DFT results

When BaCdO₂ (Pnma, orthorhombic) is calculated with r2SCAN+D4, the static permittivity is 17.

When brownmillerite-type Sr₂In₂O₅ ([001] axis strained uniaxially by -1%) is calculated with hybrid DFT (HSE06), the theoretical smallest direct gap is 2.290 eV.

When Sn₄PbS₂Se₃ (Imm2, orthorhombic) (pressurized to 1 GPa) is calculated with PET-OMat-S (machine-learned potential) (remark: without LO-TO splitting), the top optical phonon is 188 cm-1.

We ran r2SCAN+D3(BJ) on KGaSSe (R3m) (remark: without LO-TO splitting) and found that its top optical phonon is 320 cm-1.